Formula & Space group & Method & Result \\
\hline
monoclinic CeMoO$_4$Cl & Pc & DFT (LDA) & Ce spin moment 0.43 μB; Mo spin moment 0.03 μB \\
filled skutterudite Ru4CeSb12 & - & DFT-PBEsol & Ce spin moment 0.39 μB \\
B2CeCo3 & P6/mmm & revTPSS & Ce spin moment 0.00 μB; Co spin moment 0.00 μB \\
hexagonal cerium(III) oxide & - & BLYP & Ce spin moment 0.86 μB \\